Crystal	Case	Theory	Remark	Core-level Ru 3d5/2 binding-energy shift (relative to the substrate's own line) [eV]	Initial-state part of the Ru 3d5/2 shift (relative to the substrate's own line) [eV]	Final-state (screening) part of the Ru 3d5/2 shift (relative to the substrate's own line) [eV]
bare RuAl(110)	surface Ru atom (bonded to 6 Al and 4 Ru, and to 2 C of the adsorbate; 0.2 Å above the adsorbate-free surface's top heavy atom) beside intact adsorbed C2H4, coverage 1.00 per nm²	r2SCAN ΔSCF on r2SCAN+rVV10 geometries	its lab check passed, but had no case like this	0.37	0.43	-0.06